Simulation summary

Cr3CoS4Br4 (Amm2), 2D sheet, 2-layer slab by rev-vdW-DF2 → computed band gap Eg 0.00 eV
SrGaAl2Si (P-3m1), tin substitutional on gallium (Sn_Ga), 1 out of 8 by MACE-MPA-0 (machine-learned potential) → substitution energy E_sub 0.05 eV